First-principles data

Calculations on Fe3CoSn8 [#89] with vdW-DF-C09 (remark: not the ground state) yield a magnetic moment per atom of 0.48 μ_B/atom. Calculations on HfNi6Al [#187] with r²SCAN yield a ΔE_f of -0.39 eV atom⁻¹. Calculations on ordered YW0.5Mo0.5 [#99] with r²SCAN yield an intrinsic resistivity at 300 K of 33.7 uOhm cm. Calculations on YGa3N4 [Pmm2] (on the lattice of InGa3N4) with TASK yield a calculated lowest direct bandgap of 3.192 eV. Calculations on MgCdSi2P4 [#82] with r²SCAN yield an electron band mass of 0.39 m0. With r²SCAN+rVV10, we obtain for HfScB4 [#191] (2 + 2 superlattice) a calculated energy gap of 0.00 eV. With GGA-PBEsol, we obtain for ε-Bi2O3 [Pccn] (+3% biaxial strain in the (100) plane) a calculated energy gap of 2.39 eV. In the lab, unstrained Bi2O3 (phase not stated) shows a band gap of 2.8 eV (300 K, direct). Calculations on Sr5CaO6 [#12] with HSE06+BSE yield a BSE refractive index at 589 nm of 2.004. With GGA-PBEsol, we obtain for Sn5S2Se2Te [#160] (on the lattice of Ge5S2Se2Te) (remark: doubtful: it relaxed to a cell whose proportions differ from the given one's by over 8%) a lowest ω_opt(Γ) (< 0 if imaginary) of 57.39 cm⁻¹. Calculations on Ta2Ti3CN4 [#187] with BEEF-vdW (remark: doubtful) yield a volume of 10.5 A^3/atom. With SCAN0, we obtain for NaAgGe2H6 [Pm] a calculated energy gap of 3.39 eV. Calculations on Ti2W [#139] (-1.5% biaxial strain in the (001) plane) with EAM (force field) (remark: doubtful: it relaxed to a cell whose proportions differ from the given one's by over 8%) yield a lowest ω_opt(Γ) (< 0 if imaginary) of 175.7 cm⁻¹.